DFT results

| Crystal | Symmetry | Case | Method | Remark | Substitution energy E_sub [eV] |
|---|---|---|---|---|---|
| KCd2F5 | Immm | substitutional S on the F site (S_{F}) (3-fold site), on 1 of 20 sublattice sites | DFT (LDA) | doubtful: it includes the strain energy of another functional's geometry | 5.04 |
| Co2Zr3Si4 | C2/m | substitutional Sc on the Zr site (Sc_{Zr}) (13-fold site), on 1 of 9 sublattice sites | vdW-DF2 | - | -0.14 |
| AgTl2I3 | R-3 | Br substituting for I (1-fold site), 1 in 18 | DFT-PBEsol | - | -0.19 |
| MgCd3S3Se | Pm | substitutional P on the S site (P_{S}) (site 3 of 3), on 1 of 12 sublattice sites | TM | doubtful: it includes the strain energy of another functional's geometry | 2.79 |
| HgZn3SeTe3 | P3m1 | substitutional Sb on the Te site (Sb_{Te}) (next to 1 Hg and 3 Zn), on 1 of 12 sublattice sites | DFT-r2SCAN | - | 1.17 |
| LaZrTe3 | C2/m | W substituting for Zr, 1 in 6 | PET-OMat-S (machine-learned potential) | - | 3.04 |
| Ba3LaTi4O12 | P4/mmm | substitutional Sr on the Ba site (Sr_{Ba}) (site 2 of 3), on 1 of 6 sublattice sites | DFT-PBEsol | - | -0.24 |
| Sn2PtS2Se4 | P3m1 | substitutional As on the S site (As_{S}) (next to 3 Pt), on 1 of 8 sublattice sites | rVV10 | - | 0.43 |